Simulation summary

Compound	Symmetry	Theory	Result
Sb3TeAt7	P3m1	r2SCAN+rVV10	Sb 5s orbital occupancy per atom 2.0; occupied Sb 5s band center relative to the valence band maximum -8.41 eV; Sb 5p orbital occupancy per atom 2.6; Te 5s orbital occupancy per atom 1.9; occupied Te 5s band center relative to the valence band maximum -10.67 eV; Te 5p orbital occupancy per atom 4.2
gallium hafnium fluoride (Ga2HfF6)	P-3m1	r2SCAN+rVV10	mean atoms-in-molecules (AIM) charge on Ga 0.86 e; mean atoms-in-molecules (AIM) charge on Hf 2.93 e; mean atoms-in-molecules (AIM) charge on F -0.77 e
SrCuZn(PO4)2	P-1	r²SCAN	second-order elastic constant C45 3.5 GPa; second-order elastic constant C46 3.2 GPa; second-order elastic constant C56 6.0 GPa
Zr-Pd-Al compound ZrPd8Al2	C2/m	r²SCAN	real part of the dielectric constant at a wavelength of 633 nm 0.06; absorptive part ε2 of the complex permittivity for 633 nm light 21